Calculated properties

DFT-r2SCAN run on cobalt diboride [P2₁/m], spin polarisation off finished: calculated density = 5.81 g/cm³, cohesive energy of the solid = 5.75 eV/atom, DOS at the Fermi level = 0.448 per eV per atom